InGa4AlSb6 [Cm] | DFT-r2SCAN | lattice constant a 7.576 Å | lattice parameter b 13.13 Å | unit-cell edge length c 7.216 Å
skutterudite IrP$_{3}$ [Im$\bar{3}$], As$_{\mathrm{P}}$ defect, sublattice concentration 1/24 | DFT-r2SCAN | lattice constant a 8.063 Å | mean distance between the dopant and its 4 nearest neighbours 2.390 Å | volumetric strain based on volume per atom 0.742 %
Zn$_{5}$Pt$_{5}$La$_{2}$ [Pmmm], Fe$_{\mathrm{Pt}}$ defect (next to 6 Zn), sublattice concentration 1/10 | DFT-r2SCAN | lattice constant a 4.284 Å | lattice parameter b 5.342 Å | unit-cell edge length c 9.524 Å | mean distance between the dopant and its 6 nearest neighbours 2.712 Å | volumetric strain based on volume per atom -0.013 %
Ru5Si3 [Pbam], Sn substituting for Ru (next to 8 Ru and 6 Si), 1 in 20 | DFT-r2SCAN | lattice constant a 5.351 Å | lattice parameter b 9.828 Å | unit-cell edge length c 4.023 Å | mean distance between the dopant and its 14 nearest neighbours 2.808 Å | volumetric strain based on volume per atom 2.485 %
NbTi$_{3}$N$_{4}$ [Pm$\bar{3}$m], Fe$_{\mathrm{Ti}}$ defect, sublattice concentration 1/12 | DFT-r2SCAN | lattice constant a 4.285 Å | mean distance between the dopant and its 6 nearest neighbours 2.168 Å | volumetric strain based on volume per atom -0.052 %
BaLiBO$_{3}$ [P2$_{1}$/c], Mn$_{\mathrm{Li}}$ defect, sublattice concentration 1/4 | DFT-HSE06 | lattice constant a 6.728 Å | lattice parameter b 7.041 Å | unit-cell edge length c 7.717 Å | mean distance between the dopant and its 5 nearest neighbours 2.170 Å | volumetric strain based on volume per atom 3.927 %
AlIn$_{3}$Sb$_{4}$ [R3m], Cd$_{\mathrm{In}}$ defect (site 3 of 3), x_Cd = 8.33% | DFT-r2SCAN | lattice constant a 4.552 Å | unit-cell edge length c 44.92 Å | mean distance between the dopant and its 4 nearest neighbours 2.786 Å | volumetric strain based on volume per atom -0.354 %
A15 Cr3Rh [Pm-3n], Lu substituting for Rh, 25% Lu | DFT-PBEsol | lattice constant a 4.647 Å | mean distance between the dopant and its 12 nearest neighbours 2.720 Å | volumetric strain based on volume per atom 4.951 %